Calculations on SnSi$_4$Ge$_2$C (Pm, #6) (ε$_{biax}$ = +2% in the (001) plane) with optPBE-vdW yield an atomic volume of 21 Å³/atom.
With optB88-vdW, we obtain for BaZnGe (barium zinc germanide) (P6$_3$/mmc, #194) (ε$_{biax}$ = +2.4% in the (0001) plane, all other strains zero) a density of states within about 0.2 eV of the Fermi energy of 0.230 states/eV per atom.
In the lab, unstrained CaF2 (fluorite, Fm-3m) shows a smallest direct gap of 11.7 eV (single crystal, Γ15-Γ1 interband transition, above exciton peak, reflection spectra). With TASK, we obtain for CaF2 (Fm-3m) (+2% uniaxial strain along [110], other dimensions held) a calculated minimum direct band gap of 10.41 eV.
With SevenNet-l3i5+D3(BJ) (machine-learned potential), we obtain for Li$_2$Ga$_2$SeS$_3$ (C2, #5) a bulk modulus B of 46 GPa.
Calculations on GeC (R3m, #160) with DFT-r2SCAN yield an atomic volume of 12 Å³/atom.
Calculations on Zn$_6$InSn intermetallic (P$\bar{6}$m2, #187) with DFT-HSE06 (remark: doubtful) yield a density of states within about 0.2 eV of the Fermi energy of 0.280 states/eV per atom.
With r²SCAN+SOC, we obtain for YPt$_2$Sn intermetallic (Fm$\bar{3}$m, #225) a formation energy per atom of -0.9 eV atom⁻¹.
With r²SCAN+rVV10, we obtain for MgFe2SiP (I4mm) an atomic volume of 13 Å³/atom.